First-principles data

[DFT (r2SCAN)] amorphous InGaZnO_x (In/Ga/Zn molar ratio 1/4/1), O atom (bonded to 3 Ga; 3.60 Å from the defect) at an O vacancy (charge +2; the missing O was bonded to 2 Ga and 1 Zn; nearest metals Ga at 2.3 Å, Zn at 2.4 Å, Ga at 2.6 Å, Ga at 3.5 Å and Ga at 3.6 Å) (remark: not checked against measurements; a learned potential made the glass; without the cell's charged background, about 0.2 eV higher per unit of positive charge; with the core hole its sign may differ): initial-state O 1s binding-energy shift (relative to its element's mean in the defect-free film) = 0.79 eV, initial-state O 1s binding-energy shift (relative to the same atom without the defect) = 0.04 eV
[DFT (PBEsol)] wurtzite ZnO with Al on 4.17% of the cation sites and compensating vacancies on 2.08% of the cation sites, stress-free, one quasi-random Zn45Al2O48 cell, single domain (remark: the same calculation in r2SCAN+rVV10 missed its lab check; the gap is narrow, which makes responses unsure): piezoelectric constant d33 = 12.1 pm/V, piezoelectric constant d31 = -5.9 pm/V, piezoelectric constant d15 = -13.5 pm/V, piezoelectric constant d33,f of a clamped film (along c) = 6.27 pm/V
[DFT (r2SCAN)] an N vacancy with added 2 H near the interface of Si3N4 on the polar faces of Al0.25Ga0.75N, 1.4 Å into the Al0.25Ga0.75N from interface 1, the metal face, (0001), of Al0.25Ga0.75N against Si3N4 (remark: one site in one model; its depth differs with its charge; the same calculation in HSE06 missed its lab check): transition level above valence band of Al0.25Ga0.75N (+1/-1) = 2.90 eV
[hybrid DFT (HSE06)] ordered Sc0.125Al0.875N in No. 8, Pb substitutional on Al (PbAl), alloy with ordered site occupancy, 2a crystallographic site with 4 adjacent nitrogen atoms, 1.91 Å away on average (remark: a charge may not be stable; this method missed its lab check on levels): emission width at 300 K (hole capture at charge 0) = 0.62 eV
[DFT (PBEsol)] diffusion of the interstitial O along the (101) twin boundary in C54 TiSi2, with a the shortest axis and c the longest (remark: not checked against measurements): migration barrier (along [010]) = 0.94 eV, migration barrier (along [-101]) = 0.87 eV, migration barrier in the easiest direction minus the bulk's = 0.51 eV, migration barrier in the easiest direction minus the bulk's, plus the segregation energy = 0.13 eV
[RPBE on r2SCAN geometries] WS2, recoiling W atom, 2H polytype, bonded to 6 S, 150-atom cell at 0 K, at r2SCAN+rVV10's lattice, kicked along [-0.32 1 -0.68 -0.47], 16° from pointing at a bonded neighbour, on a line that passes 0.7 Å from the S atom 2.3 Å ahead, one trajectory after a recoil of 18.8 eV (remark: not checked against measurements): energy stored in the relaxed damage = 9.41 eV
[DFT (r2SCAN)] N on Si's site with added H near the interface of SiO2 on Si0.75Ge0.25(001) strained to Si, 8.1 Å into the Si0.75Ge0.25 from interface 1 (remark: one site in one model; the passivant doesn't stay bonded at the defect; not checked against measurements): binding energy (positive if bound) relative to a free H atom (charge 0 before and after) = 2.76 eV, binding energy (positive if bound) relative to a free H atom (Fermi level at the VBM of Si0.75Ge0.25) = 2.76 eV, binding energy (positive if bound) relative to a free H atom (Fermi level at mid-gap of Si0.75Ge0.25) = 2.76 eV, binding energy (positive if bound) relative to a free H atom (Fermi level at the CBM of Si0.75Ge0.25) = 2.49 eV
[HSE06 on r2SCAN geometries] a-GaZnO (Ga:Zn = 2:1), O atom (bonded to 1 Ga and 3 Zn at 1.90 to 2.03 Å), pristine structure from quench run 5 (remark: such values missed their lab check; a learned potential made the glass): quadrupole coupling C_Q of ¹⁷O = 1.36 MHz
[DFT (r2SCAN)] O interstitial near the amorphous HfO2/amorphous InGa3Zn2O8 interface, d = 3.4 Å from interface 2 into a-HfO2, first shell: 2 Hf / 1 O (charge +2), 3 Hf (charge -2) (remark: one site in one model; includes a wider rearrangement of the stack; not converged with the cell's size; the same calculation in HSE06 missed its lab check): effective correlation energy U (charge +1) = 0.63 eV
[DFT (r2SCAN)] magnesium at the coherent interface between Rh(111) and Ru(0001), area per solute 0.75 nm², surface cell ratio 1:1, relative rotation 0°, residual Ru strain -0.6% / -0.6% (remark: this method missed its lab check; an idealized interface, with no sites tried inside the Ru; the host has moments that may be an artifact; the conductor would break within itself first): Rice-Wang change in the work of separation per solute atom (negative if embrittling) (solute on the Rh fracture surface) = -0.67 eV, change in the work of separation per area (solute on the Rh fracture surface) = -0.14 J/m²
[hybrid DFT (HSE06)] β-gallia, Zn–Fe defect pair (ZnGa–FeGa), charge +2, spin 3, on the Ga site with 4 O at a mean 1.84 Å and the Ga site with 6 O at a mean 2.00 Å, about C1 symmetry, nucleus: Fe with 6 O at 1.78 to 2.16 Å, part of the defect and with the most spin (remark: transition-metal guests' couplings missed their lab check; the ground state is unsure; the orbital term is left out, and may be large): isotropic ⁵⁷Fe hyperfine coupling a = -11.0 MHz, axial ⁵⁷Fe hyperfine coupling b (A∥ = a + 2b) = 2.35 MHz
[r2SCAN-D4/SMD//B3LYP-D4] F⁻-induced Si–C bond scission in Si(OH)3–CH3 (low-k SiCOH cluster model) in aqueous solution, 4 additional explicit water molecules, 1 M etchant, associative mechanism (remark: this method missed its lab check; the change with temperature is unreliable): log10 of the Eyring rate per bond in s⁻¹ (80 °C, 1 mol/L of etchant) = -10.1
[r2SCAN ΔSCF on r2SCAN+rVV10 geometries] OH-terminated m-ZrO2(-111) (4.5 bridging OH nm⁻²), B atom (bonded to 3 F, and to O of the surface) of intact adsorbed BF3, surface coverage 0.75 nm⁻² (remark: not checked against measurements; a bond of the surface opens): core-level B 1s binding-energy shift (relative to B bonded to 3 F in gaseous BF3) = -3.84 eV, initial-state part of the B 1s shift (relative to B bonded to 3 F in gaseous BF3) = -1.13 eV, final-state (screening) part of the B 1s shift (relative to B bonded to 3 F in gaseous BF3) = -2.71 eV
[r2SCAN+rVV10] one H2 molecule on free-standing graphene with a divacancy whose 4 rim atoms each carry one H (remark: r2SCAN+rVV10 missed its lab check on the few such cases measured): energy relative to the free gas (at the transition state for passing through) = 2.60 eV, adsorption energy (in its physisorption well, negative if bound) = -0.059 eV, barrier to pass through the sheet from its physisorption well = 2.66 eV
[DFT (r2SCAN)] an extra Cl atom in amorphous Ti35Al15N50, mean over cells (remark: not checked against measurements; the glass itself settled at a site, which makes this unsure; a cell of the glass isn't fully settled; a most stable site has a host atom moved to another place, and a lower one may have been missed; a site's energy may be too low, if the glass itself settled; a learned potential made the glass): zero-point correction to the solution energy at the most stable site (from Cl2 gas) = 0.03 eV
[r2SCAN+rVV10] NH2/OH/NH-terminated a-Si2N2O (1.7, 3.4 and 3.4 groups/nm², respectively), etch step (*NH)2(*O)SiF + HF(g) + HF(g) → (*NH)(*O)SiF2 + *NH2 + HF(g) (HF breaking the Si-N back bond, with a second HF as the proton's relay), reactant geometry at the Si center: r(Si-F) = 1.59 Å, r(Si-O) = 1.64 Å, r(Si-N) = 1.69, 1.71 Å, the 1.71 Å bond dissociates, in-plane cell area 1.18 nm² (remark: a proton is already shared or passed in the adsorbed state; one patch of a glass that a learned potential made; one site of one small amorphous model; the saddle covers only a later part of the step; the saddle covers only part of the step; the surface is metastable, as it has a lower form): zero-point correction to the activation barrier (from the adsorbed state) = 0.07 eV
[harmonic transition-state theory on rev-vdW-DF2] reaction CH2NCCH* → CHCN* + CH2* on Al/Cu-terminated η2-CuAl(001) (axes b < c < a) (remark: this method missed its lab check on barriers): log10 of the forward rate constant in s⁻¹ (200 °C) = 0.9, log10 of the forward rate constant in s⁻¹ (300 °C) = 3.3, log10 of the forward rate constant in s⁻¹ (400 °C) = 5.0, log10 of the backward rate constant in s⁻¹ (300 °C, per site at unit coverages) = -1.8, log10 of the reaction probability per collision from the gas (300 °C) = 0.0
[rev-vdW-DF2] reaction Ru(EtCp)2* → Ru(cyclo[C(CHCH3)CHCHCHCH])(EtCp)* + H* on Ru(0001) precovered with 7.5 CO per nm², surface cell area 1.59 nm²: C-H distance in the transition state (breaking bond) = 1.52 Å, magnitude of the transition state's imaginary frequency (rigid slab) = 862 cm-1, net Bader charge on the adsorbate in the transition state = 0.30 e, zero-point correction to the forward barrier = -0.13 eV
[DD-r2SCAN] rutile titanium(IV) oxide in No. 136, Os substitutional on Ti (OsTi), total magnetization (μB): 1 for q = -1, 0 for q = -2 (remark: the spin is unsure; depends on the cell's size; the host also self-traps holes; such values missed their lab check): emission width at 0 K (hole capture at charge -2) = 0.39 eV
[LAK with a full core hole on r2SCAN geometries] amorphous Ga-Zn oxide (Ga:Zn = 1:1), O atom (neighbours Ga at 1.81 Å (which has 4 O), Ga at 1.93 Å (5 O), Zn at 1.94 Å (4 O)), defect-free, quenched sample 2, 1 eV broadening, energy scale calibrated to ZnO's measured peak (remark: not checked against measurements; a learned potential made the glass): peak cross-section of the O K-edge absorption (1st of 2 peaks) = 1.04 Mb, peak cross-section of the O K-edge absorption (2nd of 2 peaks) = 0.84 Mb
[PBEsol on HSE06 geometries] bixbyite indium sesquioxide in No. 206, Zn–Sn defect pair (ZnIn–SnIn), charge +1, spin 1/2, on the In site with 6 O at a mean 2.19 Å and the In site with 6 O at a mean 2.19 Å, about C1 symmetry, nucleus: Zn with 4 O at 2.01 to 2.15 Å, part of the defect, 2.63 Å from the atom with the most spin (remark: a lower, rearranged state exists): net spin on the atom (in its Voronoi cell) = 0.019 electrons
[HSE06-D3(BJ)//r2SCAN+rVV10] glassy AlOF, ligand transfer F* + HCOOH → HCOO* + HF, which hands HCOO to a top Al atom (originally bonded to 4 F and 2 O), 1.39 nm² surface cell (remark: r2SCAN+rVV10 missed its lab check on barriers; a higher saddle may lie on the way; one site of one small amorphous model; the barrier may be largely the molecule's release from another site; the starting site has a lower form): transition-state energy (relative to the separated reactants) = 0.45 eV, reverse barrier (from an intermediate) = 0.61 eV
[hybrid DFT (HSE06)] gallium nitride, Tc atom occupying a Ga lattice site, charge +1, spin 1/2, about Cs symmetry, nucleus: Ga with 4 N at 1.94 to 1.97 Å, 3.28 Å from the atom with the most spin, mean of 2 alike: quadrupole coupling eQVzz/h of ⁶⁹Ga = 6.92 MHz, field-gradient asymmetry η = 0.45, net spin on the atom (in its Voronoi cell) = 0.002 electrons, net p spin on the atom (in its PAW sphere) = 0.002 electrons, net d spin on the atom (in its PAW sphere) = 0.001 electrons
[DD-RSH-CAM] bixbyite dysprosium(III) oxide, interstitial Ni atom (Ni_i) (remark: a lower state may be missing; a further charge may be stable; the carriers may be the host's own; a charge may not be stable; this method missed its lab check): highest stable charge = 4 e
[DFT (PBEsol)] hydroxylated α-cristobalite SiO2(101) (single silanols, 4.9 OH/nm²), band of the Si-O stretch of O bonded to Hf and Si (mixed with the Hf-O stretch of O bonded to Hf and Si; one mode per cell) at the reacting site after the step O-Hf(OMe)3* + H2O → O-Hf(OH)(OMe)2* + MeOH (earlier: Hf(OMe)4 monomer binds at O-H and loses OMe as MeOH), cell area 1.6 nm² (remark: not checked against measurements; the product may have lower forms; rough, from few k-points): infrared intensity (per cell, summed over both in-plane directions) = 200 km/mol
[rev-vdW-DF2 on r2SCAN+rVV10 geometries] isolated Bi atom on free-standing monolayer 1H-MoS2 with one Re-for-Mo substitution (remark: the same calculation in r2SCAN+rVV10 missed its lab check; may not be converged): binding energy (at its deepest site, against the free atom, positive if bound) = 0.96 eV, energy relative to an adatom on the pristine sheet (at its deepest site) = -0.56 eV
[r2SCAN with HSE06 band edges + a polaron self-interaction correction] silicon carbodiimide nitride in No. 41, Ca substitutional on Si (CaSi): zero phonon line (electron capture at charge -1) = 3.45 eV, relaxation energy (electron capture at charge -1) = 0.68 eV, mean phonon energy (electron capture at charge -1) = 97 meV, lower bound on the Huang Rhys factor (electron capture at charge -1) = 7.0, classical barrier to nonradiative capture (electron capture at charge -1) = 2.85 eV, emission width at 300 K (electron capture at charge -1) = 0.62 eV
[DFT-LDA] α-In2Se3-structured Al2Se3 single layer, in a form that is polar, but stacked as AbBaC, on its own relaxed lattice (remark: not checked against measurements): energy relative to the polar form = 2.28 meV per 5-atom cell
[r2SCAN-D4/SMD//B3LYP-D4] aqueous Si(OSiH3)F2-OSiH3 + OH⁻ reaction (Si–O cleavage, SiO2 cluster model), 2 additional explicit water molecules, 1 M etchant, associative mechanism (remark: this method missed its lab check): Gibbs energy barrier at 25 °C (largest rise from the reactants or any minimum reached first) = 53.1 kJ/mol, log10 of the Eyring rate per bond in s⁻¹ (25 °C, 1 mol/L of etchant) = 3.5
[r2SCAN ΔSCF on r2SCAN+rVV10 geometries] AlN(0001) with 75% F coverage relative to the top-layer Al sites, Si atom (in C3H9Si; bonded to 3 C, and to F of the surface) of reacted SiMe3Cl (split into C3H9Si (on F) and Cl (on Al)), surface coverage 1.00 nm⁻² (remark: not checked against measurements; the slab has an unscreened polarization field; other products may be lower): core-level Si 2p3/2 binding-energy shift (relative to Si bonded to 3 C and Cl in gaseous SiMe3Cl) = 0.23 eV, initial-state part of the Si 2p3/2 shift (relative to Si bonded to 3 C and Cl in gaseous SiMe3Cl) = 0.84 eV, final-state (screening) part of the Si 2p3/2 shift (relative to Si bonded to 3 C and Cl in gaseous SiMe3Cl) = -0.61 eV
[LAK on r2SCAN geometries] Zn2SnO4 (P4122) with H on 1.56% of the O sites (7.7×10²⁰ cm⁻³), periodic array of neutral dopants, site beside 3 Zn and 1 Sn, at the undoped r2SCAN lattice, site symmetry 1, no spin-orbit coupling (remark: the same calculation in HSE06 missed its lab check): optical effective mass along c (undoped host with as many electrons in rigid bands) = 0.403 m_e, optical effective mass perpendicular to c (undoped host with as many electrons in rigid bands) = 0.398 m_e
[rev-vdW-DF2] CO on the (211) surface of iridium precovered with 9.1 oxygen atoms per nm², surface cell area 1.09 nm² (remark: the layer has a lower arrangement that the search missed; the search may have missed a lower arrangement of the layer): shortest bond from adsorbate C to surface Ir = 1.87 Å, C-O bond length within the adsorbate = 1.15 Å